DFT results

r2SCAN run on GaAl4P2As3 in R3m, (11-20) surface, 4.0 Å film finished: CBM depth below vacuum = 3.63 eV
PBEsol run on (100) AgCd2AlSe4 surface in I-42m, film thickness 12.0 Å finished: CBM depth below vacuum = 4.94 eV
TASK run on (100) Na2AgCl3 surface in I4/mmm, film thickness 7.8 Å finished: CBM depth below vacuum = 1.12 eV
HISS+SOC run on (11-20) MgCd2SSe2 surface in P3m1, film thickness 3.9 Å finished: CBM depth below vacuum = 3.51 eV
optPBE-vdW run on GeS2 in Fdd2, (010) surface, 15.0 Å film finished: CBM depth below vacuum = 4.74 eV
PBEsol run on (110) ordered ZnSe0.5Te0.5 surface in I-42d, film thickness 18.6 Å finished: CBM depth below vacuum = 3.86 eV
r2SCAN run on Pd2S3 in Pmmn, atomically thin sheet, 2-layer finished: CBM depth below vacuum = 4.67 eV
r²SCAN+D3(BJ)-ATM run on KO (potassium peroxide) in Cmce, (110) facet, film thickness 4.8 Å finished: CBM depth below vacuum = 0.54 eV
BEEF-vdW run on (11-20) MgLuAlO4 surface in R3m, film thickness 8.4 Å finished: CBM depth below vacuum = 2.51 eV
PBEsol run on (10-10) FrRb2Br3 surface in P-3m1, film thickness 17.1 Å finished: CBM depth below vacuum = 1.82 eV
HSE06 run on AgBSe2, Ge(B) center in a sheet, 1 out of 8 (remark: doubtful) finished: CBM depth below vacuum = 4.72 eV
r2SCAN run on (010) Rb2AgNbS4 surface in Fddd, film thickness 10.1 Å finished: CBM depth below vacuum = 3.43 eV
PBEsol run on (110) ordered Si0.5Sn0.5 surface in Pnnm, 9.8 Å layer with hydrogen surface passivation finished: CBM depth below vacuum = 3.75 eV
LDA run on (100) Gd2S3-type scandium(III) oxide surface in Pnma, film thickness 5.6 Å finished: CBM depth below vacuum = 3.51 eV
HSE06 run on (11-20) HgP2 surface in P6_3/mmc, film thickness 4.9 Å (remark: doubtful: this k-mesh is coarse for a metal) finished: CBM depth below vacuum = 3.54 eV
r2SCAN run on (11-20) SrAlSiH surface in P3m1, film thickness 8.4 Å finished: CBM depth below vacuum = 3.29 eV